Computed values

Within r2SCAN ΔSCF, the (Zn_{Cu} + Va_{O}) complex in cuprous oxide (Pn3̄m) (charge +1, atom: Zn with 1 O at 1.93 Å and 3 Cu at 2.46 to 2.48 Å, part of the defect) (remark: such values missed their lab check, which had only other elements; less sure, as charge may have moved towards the hole) is found to have a core-level Zn 2p binding-energy shift (relative to Zn on Cu's site at charge +1) of -0.29 eV and a final-state (screening) part of the Zn 2p shift (relative to Zn on Cu's site at charge +1) of -0.09 eV. Within r2SCAN ΔSCF on r2SCAN+rVV10 geometries, an O atom (in CHO; bonded to C, and to Zn of the surface) of reacted HCOOH (split into OH (on Zn) and CHO (on O and Zn)) on hydroxylated wurtzite ZnO(0001), with 5.6 bridging OH per nm² (coverage 0.92 per nm²) (remark: the slab has an unscreened polarization field; the slab's own field lowers the top's lines by roughly 0.2 eV against the substrate's; other products may be lower) is found to have a core-level O 1s binding energy (from the vacuum level of the adsorbate-free surface, calibrated to one measured line) of 535.53 eV, a core-level O 1s binding-energy shift (relative to the substrate's own line) of 2.25 eV and an initial-state part of the O 1s shift (relative to the substrate's own line) of 0.93 eV. the elementary step CH₃OH* → CH₂OH* + H* on the Ru(0001) surface precovered by 1.9 chd nm⁻² (1.59 nm² cell, chd: 1,3-cyclohexadiene) was studied in rev-vdW-DF2 (remark: this method missed its lab check on clean surfaces' barriers; the clean surface's cell may differ in width), where its energy of the transition state less that on the clean surface, both relative to the gas equals 0.26 eV. Within r²SCAN, an Rh atom dissolved interstitially in amorphous In₂O₃ (charge state +3, averaged over cells) (remark: a learned potential made the glass; charge or spin leaves the guest in some cells) is found to have a Bader charge of Rh (at the start of migration) of 1.46 e, a net spin moment (at the start of migration) of 1 μB, a distance from Rh to its nearest atom (at the start of migration) of 1.94 Å and a strain energy of the glass (at the start of migration) of 6.13 eV. Within r2SCAN+rVV10, a surface Zr atom (bonded to 6 O, and to O of the adsorbate; 1.2 Å below the adsorbate-free surface's top heavy atom) beside intact adsorbed benzaldehyde on surface-hydroxylated m-ZrO₂(1̄11) (4.5 OH_br/nm²) (surface coverage 0.75 nm⁻²) (remark: a bond of the surface opens) is found to have a shortest bond length Zr-O of 2.12 Å, a longest bond length Zr-O of 2.25 Å and a bond length Zr-O (to the adsorbate) of 2.08 Å. the gas-phase ion-pair formation e⁻ + NbF4(NEtMe) → NbF4⁻ + NEtMe⁺ (rearranged) + e⁻ was studied in ωB97M-V//ωB97X-D3(BJ) (remark: not checked against measurements; far from the other functionals), where its thermochemical threshold energy at 0 K equals 6.51 eV. the gas-phase ligand exchange V(N(CH3)2)4 + Si2H6 → VH(N(CH3)2)3 + CH3N(CH3)SiH2SiH3 was studied in transition-state theory with Eckart tunneling on r2SCAN-D4//ωB97X-D3(BJ) (remark: not checked against measurements), where its log10 of the rate constant in cm³ molecule⁻¹ s⁻¹ (100 °C, high-pressure limit) equals -22.5, its log10 of the rate constant in cm³ molecule⁻¹ s⁻¹ (200 °C, high-pressure limit) equals -21.0, its log10 of the rate constant in cm³ molecule⁻¹ s⁻¹ (300 °C, high-pressure limit) equals -20.0 and its log10 of the rate constant in cm³ molecule⁻¹ s⁻¹ (400 °C, high-pressure limit) equals -19.3. Ni on La's site in hexagonal La2O3 (P-3m1) (net spin 5 μB at charge +2 and 4 μB at charge +1) was studied in HSE (remark: the same atoms are lower as another defect; the spin is unsure; such values missed their lab check), where its relaxation energy (charge +1, from the geometry of charge +2) equals 1.25 eV. Within r2SCAN on HSE06 geometries, the (Al_{Zr} + Ta_{Hf}) complex in ordered Hf₀.₅Zr₀.₅O₂ (Pc) (polar orthorhombic phase, Hf and Zr in alternate (001) planes, charge -1, spin 1/2, about C1 symmetry, nucleus: Zr with 7 O at 2.05 to 2.31 Å, 3.43 Å from the atom with the most spin) (remark: hardly checked against measurements for such a metal; the isotropic part lacks core polarization; in a test radical the isotropic part was over 25% off the all-electron value) is found to have an axial ⁹¹Zr hyperfine coupling b (A∥ = a + 2b) of 0.30 MHz. Dissolved Bi in Mo3Al (Pm-3n) (rich limits set by the pure elements or spontaneous vacancies, ignoring other compounds) was studied in optB86b-vdW on r2SCAN geometries (remark: the same calculation in r2SCAN missed its lab check; this route is in doubt), where its equilibrium activation energy of diffusion by Mo vacancies, from its most stable site (Mo-rich) equals 7.23 eV and its equilibrium activation energy of diffusion by Mo vacancies, from its most stable site (Al-rich) equals 5.72 eV. Al at the coincidence-site interface joining W(001) to TiN(001) (one impurity atom per 0.80 nm², near-coincidence match of 8:9 surface cells, in-plane rotation 45°, misfit accommodated by straining TiN -0.2% and -0.2%) was studied in RPBE (remark: the same calculation in r2SCAN missed its lab check; an idealized interface, with no sites tried inside the TiN), where its Rice-Wang change in the work of separation per solute atom (negative if embrittling) (solute on the W fracture surface) equals -1.05 eV. The (Ga_{Si} + Va_{Si}) complex in zincblende Si₀.₅Ge₀.₅ (F4̄3m) (an ordered alloy, charge 0, spin 1/2, about C1 symmetry, nucleus: Ge with 2 Si at 2.43 to 2.45 Å and 1 Ga at 2.56 Å, 3.63 Å from the atom with the most spin) was studied in r2SCAN on HSE06 geometries, where its net spin on the atom (in its Voronoi cell) equals 0.045 electrons. a Ga vacancy near the interface of SiO2 on the polar faces of Al0.25Ga0.75N (3.9 Å into the Al0.25Ga0.75N from interface 2, the N face, (000-1), of Al0.25Ga0.75N against SiO2, at a site bonded to 4 N) was studied in TASK (remark: one site in one model; not converged with the cell's size; an unsure charge correction; the same calculation in HSE06 missed its lab check), where its effective correlation energy U (charge -1) equals 0.26 eV and its effective correlation energy U (charge -2) equals 0.34 eV. Within a mean-field microkinetic model on rev-vdW-DF2 (worse than guessing on published processes), Cu thermal ALD on Cu(111) with alternating [Cu(iPr-amd)]2 and NH₃ pulses, [Cu(iPr-amd)]2 first (doses: 10 Pa for 2 s then 100 Pa for 10 s, with 5 s purges, iPr-amd: N,N'-diisopropylacetamidinate) (remark: this model missed its lab check; the precursor already loosens a ligand as it lands; the model has no sink for the precursor's carbon, so any that stays limits growth; unlimited, CVD-like growth from an endless supply of gas) is found to have a net Cu growth per cycle (100 °C) of 7.9 atoms/nm², a net Cu growth per cycle (200 °C) of 250 atoms/nm² and a net Cu growth per cycle (300 °C) of 4300 atoms/nm². Within PBEsol on r2SCAN geometries, Bi diffusing by the vacancy mechanism in tantalum nitride (P6̄m2) (Ta sublattice, paired with V_Ta, rich limits at the elemental references or the onset of spontaneous vacancy formation, other compounds not considered) (remark: the same calculation in r2SCAN missed its lab check; a structure wasn't relaxed in its final electronic state; diffusion in real samples may be far faster) is found to have an activation energy of diffusion with equilibrium vacancies (Ta-rich) of 6.77 eV and an activation energy of diffusion with equilibrium vacancies (N-rich) of 4.11 eV. An ordered monolayer of the phosphonic acid C11H25O3P (R-PO(OH)2 → RPO3H* + ½ H2, R = undecyl) on (111) face of bare rhodium (grafting density 4.6 molecules/nm², 2 per simulation cell) was studied in optB88-vdW on rev-vdW-DF2 geometries (remark: this kind of calculation missed its lab check; such changes were mostly too negative; noisy by about 0.05 eV), where its change in work function on coating equals -1.50 eV. Within r2SCAN on HSE06 geometries, the (Be_{B} + Be_{B}) complex in cubic boron nitride (charge -1, spin 1/2, about C2v symmetry, nucleus: N with 3 B at 1.53 to 1.55 Å and 1 Be at 1.68 Å, 2.6 Å from the atom with the most spin, mean of 2 alike) is found to have a quadrupole coupling eQVzz/h of ¹⁴N of -1.25 MHz and a net spin on the atom (in its Voronoi cell) of 0.102 electrons. the transition state of the gas-phase silylation In(CH3)3 + Si2Cl6 → In(SiCl3)(CH3)2 + SiCl3CH3 (singlet path, step 1 of 2) was studied in ωB97X-D3(BJ), where its Si-C distance (bond that the reaction forms) equals 2.41 Å and its Si-C Mayer bond order (bond that the reaction forms) equals 0.42. Within r²SCAN, hydrogen trapped by the silicon vacancy in tungsten disilicide (I4/mmm) (H coordinated by 1 W and 4 Si) is found to have a Bader charge of H of -0.28 e and a Bader volume of H of 4.8 Å³. Within transition-state theory on r2SCAN+rVV10, the etch step (*C)3Si• + PF5(g) → (*C)3SiF + PF4(g) (the dangling bond taking F from PF5) on 4H-SiC(0001) slab whose top-layer Si atoms are each capped with a single H (cell area 0.98 nm²) (remark: this method missed its lab check on barriers; on the hexagonally stacked one of this polytype's two terraces; semilocal DFT tends to lower or remove radicals' barriers) is found to have a log10 of the rate of crossing the barrier in s⁻¹ (from the gas at 1 Torr, per free site, 25 °C) of -6.1, a log10 of the rate of crossing the barrier in s⁻¹ (from the gas at 1 Torr, per free site, 250 °C) of -2.4, a log10 of the rate of crossing the barrier in s⁻¹ (from the gas at 1 Torr, per free site, 600 °C) of -0.1, a log10 of the rate constant of crossing the barrier in s⁻¹ (from the adsorbed state, 25 °C) of 1.4 and a log10 of the rate constant of crossing the barrier in s⁻¹ (from the adsorbed state, 250 °C) of 6.3. Within DD-RSH-CAM, the Tiᵢ defect in ordered GeSe₀.₇₅S₀.₂₅ (P1̄) (atomically ordered alloy) (remark: a lower state may be missing; a further charge may be stable; this method missed its lab check) is found to have a highest stable charge of 3 e and a lowest stable charge of -1 e. Ni on Nb's site in B-Nb2O5 (C2/c) was studied in DD-RSH-CAM (remark: this charge state isn't settled), where its distance from the Ni atom to its nearest neighbour, O (charge +5) equals 1.87 Å, its displacement of the Ni atom from the lattice site (charge +5) equals 0.67 Å, its distance from the Ni atom to its nearest neighbour, O (charge +3) equals 1.87 Å, its displacement of the Ni atom from the lattice site (charge +3) equals 0.92 Å, its distance from the Ni atom to its nearest neighbour, O (charge +1) equals 1.92 Å and its displacement of the Ni atom from the lattice site (charge +1) equals 0.59 Å. Within harmonic transition-state theory on optB88-vdW//rev-vdW-DF2, Co(CO)₃(NO)(a) → Co(CO)₂(NO)(a) + CO(a) on the cobalt (0001) surface (remark: the same calculation in rev-vdW-DF2 missed its lab check on barriers; the barrier may be far too high, as the top wasn't joined to the reactant; it probably has a faster way to split; no saddle, as the path falls straight to the products) is found to have a log10 of the reaction probability per collision from the gas (300 °C) of 0.0. The C_i-F_Mo defect pair (F off-center) in molybdenum (Im3̄m) (108-site supercell, C–F distance 2.62 Å, no shared host neighbors, C coordinated by 5 Mo and F by 4 Mo) was studied in r²SCAN, where its displacement of F off the lattice site equals 1.10 Å. the reaction TiI4* → TiI3* + I* on Al-terminated Al3Ti(110) precovered with 17.1 H per nm² (1.4 nm² cell) was studied in r2SCAN+rVV10//rev-vdW-DF2 (remark: the same calculation in rev-vdW-DF2 missed its lab check on clean surfaces' barriers; the search may have missed a lower arrangement of the layer), where its energy of the transition state relative to the gas-phase reactant equals -1.41 eV and its energy of the transition state less that on the clean surface, both relative to the gas equals 1.22 eV. The nearest metal to an H on metal at an O vacancy holding one H (charge +1) in non-crystalline In-Zn oxide of metal composition In:Zn = 5:1 was studied in r2SCAN ΔSCF (remark: not checked against measurements; a learned potential made the glass; without the cell's charged background, about 0.2 eV higher per unit of positive charge; some sites include a lasting rearrangement of the glass), where its core-level In 3d binding-energy shift (relative to its element's mean in the defect-free film, mean over 14 sites where that is In) equals 0.25 eV, its core-level In 3d binding-energy shift (relative to its element's mean in the defect-free film, lowest of 14 sites where that is In) equals -0.24 eV, its core-level In 3d binding-energy shift (relative to its element's mean in the defect-free film, highest of 14 sites where that is In) equals 0.45 eV, its core-level In 3d binding-energy shift (relative to its element's mean in the defect-free film, mean over the 7 sites where it's bonded to 4 O and 1 H) equals 0.35 eV, its core-level In 3d binding-energy shift (relative to its element's mean in the defect-free film, mean over the 6 sites where it's bonded to 5 O and 1 H) equals 0.10 eV and its core-level Zn 2p binding-energy shift (relative to its element's mean in the defect-free film, mean over 7 sites where that is Zn) equals 0.44 eV. Within r²SCAN, Hf diffusing by the vacancy mechanism in tungsten carbide (P6̄m2) (on the W sublattice, in a pair with one W vacancy) is found to have a Bader charge of Hf (in the lowest state) of 1.93 e, a magnetic moment of Hf (in the lowest state) of 0 μB, a relaxation volume (in the lowest state) of 1.9 Å³, a shortest Hf-C distance (in the lowest state) of 2.22 Å and a shortest Hf-W distance (in the lowest state) of 2.84 Å. Within PBE0-D3(BJ)/SMD//B3LYP-D4, Ge–Ge oxidation by Br₂(aq) in the GeH₂(GeH₃)-GeH₃ cluster model of Ge (oxidation in a single elementary step, 1 molar etchant, 3 more waters included explicitly) (remark: this method missed its lab check; ωB97M-V's barriers for Ge and SiGe are far above those from measured etch rates) is found to have a Gibbs energy barrier at 25 °C (largest rise from the reactants or any minimum reached first) of 69.9 kJ/mol and a log10 of the Eyring rate per bond in s⁻¹ (25 °C, 1 mol/L of etchant) of 0.6. The reaction O-H* + WF6 → O-WF5* + HF (first ligand exchange) on dried amorphous SiO2, with strained, exposed Si and 1.4 free OH per nm² (cell area 1.45 nm²) was studied in RPBE//r2SCAN+rVV10 (remark: not checked against measurements; may bind too strongly, as part of the slab is held; one patch of a glass that a learned potential made), where its adsorption energy before reaction (negative if bound) equals 0.38 eV. Within r²SCAN, a Zn atom (bonded to 4 O; 2.58 Å from the defect) at an O vacancy with one H 5.5 Å away (charge +1; as H on metal; the missing O was bonded to 1 In and 2 Ga; the metals nearest to the vacant site are Ga at 1.8 Å, Ga at 2.1 Å, In at 2.3 Å, Ga at 2.8 Å and Ga at 3.3 Å) in amorphous oxide with a metal composition of In:Ga:Zn = 2:3:1 (remark: not checked against measurements; a learned potential made the glass; without the cell's charged background, about 0.2 eV higher per unit of positive charge; with the core hole its sign may differ) is found to have an initial-state Zn 1s binding-energy shift (relative to its element's mean in the defect-free film) of 0.32 eV and an initial-state Zn 1s binding-energy shift (relative to the same atom without the defect) of 0.18 eV. An O atom (bonded to 2 In, 1 Ga and 1 Zn; 3.23 Å from the defect) at an O vacancy holding one H (charge -1; as H on metal; the missing O was bonded to 1 Ga and 3 Zn; nearest metals Zn at 1.6 Å, Zn at 1.8 Å, Ga at 1.9 Å, Zn at 2.0 Å and In at 3.4 Å) in amorphous InGaZnO4 was studied in LAK on r2SCAN geometries (remark: such values missed their lab check; a learned potential made the glass; metals trap two of the electrons, and in HSE06 such forms are almost never as stable as charge +1), where its quadrupole coupling C_Q of ¹⁷O equals -1.25 MHz. Within ωB97X-D3(BJ), the product-side complex on the gas-phase ligand-exchange pathway from TaHF₄ + AlH₃ to TaH₂F₃ + AlH₂F (S = 0) is found to have a Ta-F distance (bond that the reaction breaks) of 3.92 Å, a Ta-F Mayer bond order (bond that the reaction breaks) of 0.00, a Al-H distance (bond that the reaction breaks) of 2.83 Å, a Al-H Mayer bond order (bond that the reaction breaks) of 0.00, a Ta-H distance (bond that the reaction forms) of 1.75 Å and a Ta-H Mayer bond order (bond that the reaction forms) of 0.98.